{"compound": "surface reaction SiH₂F_ads → SiHF_ads + H_ads on single-crystal Ir(211)", "method": "optB88-vdW//rev-vdW-DF2", "remark": "the same calculation in rev-vdW-DF2 missed its lab check; a pose with a barely broken bond is lower; the saddle is mainly another motion than the bond's breaking", "Ea from the adsorbed reactant [eV]": 0.14}
{"compound": "SiCl₂N(C(CH₃)(NCH(CH₃)₂))(CH(CH₃)₂)* → iPr-amd* + SiCl₂* on the Co/Si-terminated CoSi₂(110) surface", "system": "iPr-amd: N,N'-diisopropylacetamidinate", "method": "r2SCAN+rVV10//rev-vdW-DF2", "remark": "the same calculation in rev-vdW-DF2 missed its lab check", "Ea from the adsorbed reactant [eV]": 0.54}
{"compound": "CCHCHCHCHC* dissociation to CHCHCHC* + CHC* over the Ru/Si-terminated CsCl-type RuSi(110) slab", "method": "RPBE//rev-vdW-DF2", "Ea from the adsorbed reactant [eV]": 1.40}
{"compound": "cyclo[CH(SiCl)CHCHCHCH](ads) → cyclo[CH(Si)CHCHCHCH](ads) + Cl(ads) on the Si-terminated (111) surface of C54-TiSi₂", "method": "RPBE//rev-vdW-DF2", "Ea from the adsorbed reactant [eV]": 0.99}
{"compound": "the reaction CH3NC(CH3)NC* → CH2NC(CH3)NC* + H* on Ru(10-15)", "method": "optB88-vdW//rev-vdW-DF2", "remark": "the same calculation in rev-vdW-DF2 missed its lab check", "Ea from the adsorbed reactant [eV]": 0.51}
{"compound": "surface reaction CCHC(C)O_ads → CCC(C)O_ads + H_ads on single-crystal Mo(110)", "method": "RPBE//rev-vdW-DF2", "Ea from the adsorbed reactant [eV]": 1.15}
{"compound": "the reaction Rh(CH3C(O)CHC(CH2)O)(CO)2* → Rh(CO)2* + CH3C(O)CHC(CH2)O* on Rh(111)", "method": "RPBE//rev-vdW-DF2", "remark": "DFT didn't follow the whole path", "Ea from the adsorbed reactant [eV]": 0.90}
{"compound": "surface reaction CH₂C(C)CH_ads → CH₂CC_ads + CH_ads on RuAl(100), Al termination", "method": "RPBE//rev-vdW-DF2", "Ea from the adsorbed reactant [eV]": 1.27}
{"compound": "dissociation of CH₃I* into CH₃* and I* on Si-terminated hexagonal MoSi₂(101̄1)", "method": "RPBE//rev-vdW-DF2", "Ea from the adsorbed reactant [eV]": 0.81, "transition-state level on the energy profile, with the gas-phase reactant as zero [eV]": 0.88}
{"compound": "surface reaction SiHF* → SiH* + F* on the Si-terminated MnP-type RhSi(011) surface (axes b < a < c)", "method": "optB88-vdW//rev-vdW-DF2", "remark": "the same calculation in rev-vdW-DF2 missed its lab check", "Ea from the adsorbed reactant [eV]": 0.46}
{"compound": "SiClN(C(CH₃)(NCH(CH₃)₂))(CH(CH₃)₂)* → SiN(C(CH₃)(NCH(CH₃)₂))(CH(CH₃)₂)* + Cl* on the Ni-terminated δ-Ni₂Si(100) surface (axes b < a < c)", "method": "r2SCAN+rVV10//rev-vdW-DF2", "remark": "the same calculation in rev-vdW-DF2 missed its lab check", "Ea from the adsorbed reactant [eV]": 0.21}
{"compound": "reaction Hdmap* → dmap* + H* on Si-terminated NiSi2(111)", "system": "Hdmap: 1-dimethylamino-2-propanol, dmap: 1-dimethylamino-2-propoxide", "method": "r2SCAN+rVV10//rev-vdW-DF2", "remark": "the same calculation in rev-vdW-DF2 missed its lab check", "Ea from the adsorbed reactant [eV]": 0.54, "transition-state level on the energy profile, with the gas-phase reactant as zero [eV]": -0.69}
{"compound": "the reaction Ir(cyclo[CCH2CH2CHCHCH2CH2CH])(EtCp)* → Ir(EtCp)* + cyclo[CCH2CH2CHCHCH2CH2CH]* on Si-terminated IrSi(011) (axes b < a < c)", "method": "r2SCAN+rVV10//rev-vdW-DF2", "remark": "the same calculation in rev-vdW-DF2 missed its lab check; the path may rise further; the barrier may be far too high, as the path may not begin at the reactant's lowest pose; only an estimate, as no saddle converged", "Ea from the adsorbed reactant [eV]": 1.79}
{"compound": "scission of AlH(CH₃)₂F* into AlH(CH₃)₂* and F* on γ-TiAl(110) terminated by Al", "method": "rev-vdW-DF2", "remark": "this method missed its lab check", "Ea from the adsorbed reactant [eV]": 0.52}
{"compound": "the reaction CH2CHC* → CHCHC* + H* on Si-terminated TaSi2(10-12)", "method": "r2SCAN+rVV10//rev-vdW-DF2", "remark": "the same calculation in rev-vdW-DF2 missed its lab check; the surface itself rearranges", "Ea from the adsorbed reactant [eV]": 0.67}
{"compound": "reaction CO* → C* + O* on Al-terminated θ-CuAl2(001)", "method": "RPBE//rev-vdW-DF2", "Ea from the adsorbed reactant [eV]": 0.49, "transition-state level on the energy profile, with the gas-phase reactant as zero [eV]": 0.28}
{"compound": "cleavage of adsorbed COH into OH* and C* at the PtSi(011) surface terminated by Si atoms (Miller indices for b < a < c)", "method": "RPBE//rev-vdW-DF2", "remark": "the surface itself rearranges", "Ea from the adsorbed reactant [eV]": 1.55}
{"compound": "MoO(NH₃)Cl₃*-to-MoO(HCl)(NH₂)Cl₂* conversion on Mo/N-terminated beta-Mo₂N(001)", "method": "optB88-vdW//rev-vdW-DF2", "remark": "the same calculation in rev-vdW-DF2 missed its lab check", "Ea from the adsorbed reactant [eV]": 1.40}
{"compound": "reaction Ta(NH)* → Ta* + NH* on N-terminated ε-TaN(10-11)", "method": "optB88-vdW//rev-vdW-DF2", "remark": "the same calculation in rev-vdW-DF2 missed its lab check; the saddle has no imaginary mode on a rigid slab; the barrier may be far too high, as the path may not begin at the reactant's lowest pose", "Ea from the adsorbed reactant [eV]": 1.09}
{"compound": "surface reaction HCN_ads → CH_ads + N_ads on single-crystal Ni(111)", "method": "rev-vdW-DF2", "remark": "this method missed its lab check", "Ea from the adsorbed reactant [eV]": 1.23, "transition-state level on the energy profile, with the gas-phase reactant as zero [eV]": -0.47}
{"compound": "the reaction CH3CH(CH3)NCH* → CH3CH(CH2)NCH* + H* on Al/Co-terminated CoAl(110)", "method": "rev-vdW-DF2", "remark": "this method missed its lab check", "Ea from the adsorbed reactant [eV]": 0.90}
{"compound": "TiI(ads) → Ti(ads) + I(ads) on mixed Si/Ti-terminated Ti₅Si₃(0001)", "method": "r2SCAN+rVV10//rev-vdW-DF2", "remark": "the same calculation in rev-vdW-DF2 missed its lab check; run without spin, with rev-vdW-DF2's change with spin added; the saddle has no imaginary mode on a rigid slab", "Ea from the adsorbed reactant [eV]": 0.12}
{"compound": "the reaction BH2N(C(CH3)(NCH(CH3)2))(CH(CH3)2)* → iPr-amd* + BH2* on Cu(111)", "system": "iPr-amd: N,N'-diisopropylacetamidinate", "method": "r2SCAN+rVV10//rev-vdW-DF2", "remark": "the same calculation in rev-vdW-DF2 missed its lab check", "Ea from the adsorbed reactant [eV]": 1.15, "transition-state level on the energy profile, with the gas-phase reactant as zero [eV]": -0.48}
{"compound": "the reaction CH2C(C)CHCHC* → CHCHC* + CH2CC* on Sc/Si-terminated ScSi(010) (axes c < a < b)", "method": "optB88-vdW//rev-vdW-DF2", "remark": "the same calculation in rev-vdW-DF2 missed its lab check", "Ea from the adsorbed reactant [eV]": 1.33}